Simulation summary

Task: estimate the hybrid DFT (HSE06) result for TaTi3Cu6Ga2 [Cm] (remark: doubtful).
Answer: energy of mixing from Ti2Cu3Ga and Ta2Cu3Ga in the Cmmm structure 11.18 meV/atom

Q: What does PET-OMat-S (machine-learned potential) give for orthorhombic GaCu3TiTa [Amm2]?
A: The energy of mixing from Ti2Cu3Ga and Ta2Cu3Ga in the Cmmm structure is 13.82 meV/atom.